Simulation summary

Within DFT (r2SCAN), an O atom (bonded to 1 In, 1 Ga and 1 Zn; to 2 Ga and 1 Zn without the defect; 2.97 Å from the defect) at interstitial H (charge -1; as a hydroxyl; nearest metals Ga at 2.4 Å, Zn at 2.6 Å, In at 2.6 Å, Ga at 3.0 Å and Ga at 3.1 Å) in low-density non-crystalline InGaZnO4 (mass density 4.75 g/cm³) (remark: not checked against measurements; a learned potential made the glass; metals trap two of the electrons, and in HSE06 such forms are almost never as stable as charge +1; includes a lasting rearrangement of the glass; without the cell's charged background, about 0.2 eV higher per unit of positive charge; with the core hole its sign may differ) is found to have an initial-state O 1s core-level shift (CLS) from the mean O binding energy in the defect-free film of -0.48 eV and an initial-state O 1s core-level shift (CLS) from the same atom's binding energy in the pristine structure of -0.63 eV.